compound & symmetry & case & method & remark & result \\
\hline
Zr2VB4 & Immm & -1.2% biaxial strain in the (001) plane & DFT (PBEsol) & - & lowest optical phonon at the zone centre (negative if imaginary) 179.6 cm⁻¹ \\
YTlSSe & P-6m2 & -3.6% uniaxial strain along [0001] & DFT-LDA & - & lowest optical phonon at the zone centre (negative if imaginary) 42.14 cm⁻¹ \\
Au$_{4}$Ba$_{2}$GaIn$_{2}$Zn & C222 & - & HSE06 hybrid DFT & - & density of states within about 0.4 eV of the Fermi level 0.481 states/eV per atom; energy of mixing from BaAu2ZnIn and BaAu2GaIn in the I-4m2 structure 2.587 meV/atom \\
In3GaAsP3 & Pm & - & HSE06 hybrid DFT & - & volume 24.9 Å³/atom \\
lithium iridium sulfide (LiIrS$_{2}$) & P3m1 & - & TASK & - & mean electron effective mass 0.59 m_e \\
magnesium cadmium telluride (MgCd$_{4}$Te$_{5}$) & I-4m2 & - & r2SCAN meta-GGA & - & formation energy -0.66 eV/atom \\
Hf2TiInC & P4/mmm & - & PET-OMat-S (machine-learned potential) & without LO-TO splitting & highest zone-center phonon frequency 597 cm-1 \\
magnesium tantalum niobium nitride (Mg$_{4}$TaNbN$_{6}$) & Cm & at a pressure of 7.5 GPa & DFT-LDA & - & calculated smallest direct gap 1.813 eV \\
AtLa$_{3}$O$_{4}$ & P4/mmm & - & r2SCAN meta-GGA & - & lowest optical phonon at the zone centre (negative if imaginary) 35.52 cm⁻¹; mean electronic relative permittivity 4.597; long-wavelength refractive index (mean over directions) 2.144; birefringence (extraordinary less ordinary index) -0.167 \\
ZrRuIrAl & F-43m & - & DFT (PBEsol) & - & formation energy -0.87 eV/atom \\
TiCu2Zn & Fm-3m & - & PET-OMAD-S (machine-learned potential) & - & formation energy -0.19 eV/atom \\
KAgC2 & P4/mmm & - & r2SCAN meta-GGA & - & lowest optical phonon at the zone centre (negative if imaginary) 62.78 cm⁻¹ \\